{"compound": "Zn diffusion along the symmetrical [1-10] tilt boundary (Σ = 3, (112) boundary plane) in face-centred cubic Rh", "method": "PBEsol", "remark": "the same calculation in r2SCAN missed its lab check", "activation enthalpy of diffusion in the [1-10] direction, including any defect formation enthalpy [eV]": 2.66, "activation enthalpy of diffusion in the [11-1] direction, including any defect formation enthalpy [eV]": 2.64}
{"compound": "N diffusion along the Σ13 (31-40)[0001] symmetric tilt grain boundary in hcp Ru", "method": "RPBE", "remark": "the same calculation in r2SCAN missed its lab check", "activation enthalpy of diffusion in the [0001] direction, including any defect formation enthalpy [eV]": 0.51, "activation enthalpy of diffusion in the [5-720] direction, including any defect formation enthalpy [eV]": 1.57, "activation energy in the easiest direction minus the bulk value [eV]": -0.37, "minimum Qgb plus segregation energy, relative to lattice diffusion [eV]": -1.75}
{"compound": "Sn diffusion in bulk Mo", "method": "RPBE", "remark": "the same calculation in r2SCAN missed its lab check", "activation enthalpy of diffusion, including any defect formation enthalpy [eV]": 3.72}
{"compound": "Al diffusion along the Σ7 (111) twist grain boundary in fcc Cu", "method": "r2SCAN", "remark": "this method missed its lab check", "activation enthalpy of diffusion in the [3-2-1] direction, including any defect formation enthalpy [eV]": 1.45, "activation enthalpy of diffusion in the [14-5] direction, including any defect formation enthalpy [eV]": 1.46, "activation energy in the easiest direction minus the bulk value [eV]": -0.43, "minimum Qgb plus segregation energy, relative to lattice diffusion [eV]": -0.51}